DFT results

Pd2PtY3Mg3 [P31m], Pt_{Y}^{0} center, supercell size: 54 atoms, reference: pure elements by MS1 (remark: doubtful: it includes the strain energy of another functional's geometry) → energy of formation 1.37 eV
AlV5 [Cmmm], (100) surface plane, film 8.6 angstroms in thickness by HSE06 → work function 5.11 eV
MgZn6O7 [R3m], Al substituting for Zn (site 2 of 6), 16.7% Al by r2SCAN → lattice parameter along the a axis 3.183 Å, cell parameter along the c axis 57.93 Å, mean distance between the dopant and its 4 nearest neighbours 1.844 Å, change in average atomic volume 2.539 %
Sn4Au [I41/a], (110) surface plane, film 8.8 angstroms in thickness by r2SCAN → electronic DOS in a window of about ±0.2 eV centered on the Fermi energy 0.397 states/eV per atom
FeK2O6I [Fm-3m], V_{I}^{0} center, supercell size: 40 atoms by r2SCAN (remark: not the ground state; doubtful: the moment doesn't fit the electron count, so bands are partly filled on this k-mesh) → net spin magnetization integrated over the cell 13.67 μB, highest spin moment of any atom 4.050 μB
LiLa2MoO6 [P21/c], N substituting for O (site 2 of 3), 1 in 24 by r2SCAN+rVV10 → net spin magnetization integrated over the cell 3 μB, highest spin moment of any atom 0.542 μB
Ti2TeSe6 [C2/m], two-dimensional (2D) nanosheet, 1 ML by HSE12 → calculated minimum direct band gap 1.035 eV
OsBaF6 [R-3m], (11-20) surface plane, film 7.5 angstroms in thickness by HISS → calculated band gap 3.41 eV